According to GGA-PBEsol, indium-site lead (Pb_In) (16-fold site) in Al7In6 (R-3m, rhombohedral) (1 in 24) has a substitution energy of 0.09 eV.
At the GGA-PBEsol level, niobium-site tantalum (Ta_Nb) in Nb2O7Sr3 (I4/mmm, tetragonal) (1 in 4) shows a substitution energy of -0.22 eV.